Q: What does DFT-HSE06 give for one H sitting in an O vacancy of amorphous In-Ga oxide having In:Ga = 2:1 (averaged over 9 sites with In2Ga1 surroundings) (remark: a learned potential made the glass; not checked against measurements; leaves out levels buried in the valence band; some of its traps are shallow in r2SCAN, and may ionise in a larger cell)?
A: The occupied defect Kohn–Sham eigenvalue relative to the CBM, charge -1 is -0.69 eV.

Q: What does PBEsol on HSE06 geometries give for a defect pair of a substitutional zirconium impurity at the aluminum site and a substitutional lanthanum impurity at the aluminum site in α-aluminium oxide (charge +2, spin 1/2, about C1 symmetry, nucleus: Al with 6 O at 1.78 to 2.03 Å, 1.97 Å from the atom with the most spin)?
A: The e²qQ/h of ²⁷Al is 5.32 MHz and the atomic spin population (Voronoi partitioning) is -0.005 electrons.

Task: estimate the HSE06//r²SCAN+rVV10 result for the removal of one surface atom as LaCl3(g) on HCl-covered hexagonal La2O3(0001) (7.5 HCl per nm², starting from the bare surface) (1.20 nm² supercell) (remark: not checked against measurements; a rebuilt layer, which a real surface needn't reach; an upper bound).
Answer: minimum removal energy over the sites sampled, any ligands coming from the surface 5.70 eV

Task: estimate the DFT-r2SCAN result for an interstitial sodium atom in tetragonal InAlP2 [P-4m2, No. 115].
Answer: net atomic charge of Na from Bader analysis, defect charge state +1 0.79 e

Task: estimate the DFT-HSE06 result for a substitutional gold impurity at the titanium site in antiferrodistortive strontium titanium oxide (net magnetization 1 μB (q = 0), 0 μB (q = -1)) (remark: one charge is never the lowest (negative U); depends on the cell's size; may include a distortion of the host itself; such energies were too low in their lab check).
Answer: vertical transition energy for radiative electron capture, initial charge state 0 0.34 eV, vertical photoionisation energy for electron release from charge state -1 2.76 eV, vertical PL energy, valence band hole captured by the defect at q = -1 0.59 eV and vertical excitation energy from the VBM to the defect level, initial charge state 0 3.01 eV

Q: What does DFT-r2SCAN give for a near-interface N dangling bond with three Ga back bonds for Si3N4 on polar-oriented GaN (1.0 Å into the GaN from interface 2, the N face, (000-1), of GaN against Si3N4, total charge 0, reaction: N• + H2 → N-H + H) (remark: one path at one site in one model; not checked against measurements)?
A: The E(separated products) − E(separated reactants) is 0.53 eV.

Task: estimate the LAK ΔSCF on r²SCAN geometries result for an In atom (with a share of the trapped electrons; neighbours O at 2.16, 2.18, 2.18 and 2.29 Å; nearest metal Zn at 2.65 Å; 2.1 Å from the defect) at an O vacancy holding one H (charge -1; as H on metal; the missing O was bonded to 1 In and 3 Zn; nearest metals Zn at 1.6 Å, Zn at 1.9 Å, In at 2.1 Å, Zn at 2.5 Å and Zn at 3.1 Å) in amorphous ternary oxide containing indium and zinc in a mole ratio of 1 to 5 (remark: not checked against measurements; a learned potential made the glass; it may ionize in a larger cell; metals trap two of the electrons, and in HSE06 such forms are almost never as stable as charge +1; without the cell's charged background, about 0.2 eV higher per unit of positive charge).
Answer: EB(In 3d) − ⟨EB(In 3d, defect-free film)⟩ -0.66 eV

Task: estimate the DFT-r2SCAN result for (Sr, Ta) co-doped monoclinic ZrO2 (P21/c) with 6.25% Sr and 12.5% Ta on the cation sites (zero pressure, one Zr26Ta4Sr2O64 SQS) (remark: not checked against measurements).
Answer: energy relative to the polar orthorhombic Pca2_1 phase -55.5 meV per formula unit

Q: What does DFT-r2SCAN give for an O atom (bonded to 2 In and 2 Zn; 3.13 Å from the defect) at an O vacancy holding one H (charge +1; as H on metal; the missing O was bonded to 3 In and 1 Zn; nearest metals In at 2.1 Å, Zn at 2.4 Å, In at 2.6 Å, In at 2.7 Å and In at 3.0 Å) in amorphous ternary oxide containing indium and zinc in a mole ratio of 2 to 1 (remark: such values missed their lab check; a learned potential made the glass; includes a lasting rearrangement of the glass)?
A: The electric quadrupole coupling constant C_Q of the O-17 nucleus is 2.90 MHz and the electric-field-gradient (EFG) asymmetry η is 0.64.

Q: What does DD-PBE0 on HSE06 geometries give for a defect pair of a substitutional yttrium impurity at the aluminum site and a substitutional yttrium impurity at the aluminum site in 2H-aluminium nitride (charge -1, spin 1/2, about Cs symmetry, nucleus: Al with 4 N at 1.86 to 1.94 Å, 3.08 Å from the atom with the most spin)?
A: The atomic spin population (Voronoi partitioning) is 0.140 electrons.

Q: What does a mean-field microkinetic model on rev-vdW-DF2 (worse than guessing on published processes) give for thermal ALD of TiAl on Al-terminated γ-TiAl(110) from Ti(N(CH3)2)2Cl2, then AlH(CH3)2 (doses: 10 Pa for 2 s then 100 Pa for 10 s, with 5 s purges) (remark: this model missed its lab check; growth from the precursor alone may be false; the model has no sink for the precursor's carbon, so any that stays limits growth; some by-products' volatility is assumed; saturation is unsure, as dense layers rebuild the surface; the cycles deposit an excess of the co-reactant's metal, with solid AlN favoured; the co-reactant alone keeps depositing its own metal; not yet steady)?
A: The net Ti gain per ALD cycle at a substrate temperature of 300 °C is 0.063 atoms/nm² and the net Ti gain per ALD cycle at a substrate temperature of 400 °C is 0.096 atoms/nm².

Task: estimate the RPBE-D3//r²SCAN+rVV10 result for H2O2 adsorbed on aminated monoclinic HfO2(001), with 3.8 bridging NH2 and 3.8 bridging OH per nm² (not dissociated, surface concentration 0.95E14 cm-2) (remark: not checked against measurements; the surface is metastable, as it has a lower form).
Answer: binding energy to the surface (negative if bound) -0.74 eV